Computed values

When the (100) surface of CdZn2SSe2 in I-4m2 (6.0 Å film) is calculated with HISS, the theoretical energy band gap is 2.97 eV.
We ran evGW0@r²SCAN on ordered Ga0.4Al0.5In0.1P0.4Sb0.6 in Cm and found that its theoretical energy band gap is 0.85 eV.
When CoVS3 in P2_1/m is calculated with r2SCAN, the theoretical energy band gap is 0.00 eV.
When Mg2Cd2PdPtCu6 in R3m is calculated with vdW-DF2, the theoretical energy band gap is 0.00 eV.
When ordered ZnAl0.5In1.5SiN4 in C2 is calculated with HSE06, the theoretical energy band gap is 2.71 eV.
When the (110) surface of MgLaSi2 in I41/amd (4.5 Å film) is calculated with PBEsol, the theoretical energy band gap is 0.00 eV.
We ran HSE06 on the (110) surface of Ta2W2VC5 in I4/mmm (8.7 Å film) and found that its theoretical energy band gap is 0.00 eV.
When the (110) surface of RhPt3 in P4/mmm (3.9 Å film) is calculated with r2SCAN, the theoretical energy band gap is 0.00 eV.